1. normal spinel magnesium gallate: revPBE computed minimum direct energy gap 2.915 eV
2. AlInN2 (space group P3m1): HSE computed minimum direct energy gap 1.250 eV; vs lab value: Al0.5In0.5N (alloy, wurtzite, P63mc): optical gap = 2.56 eV (film, sputtered on sapphire, degenerate n-type 10^20-10^21 cm-3, Burstein-Moss shifted)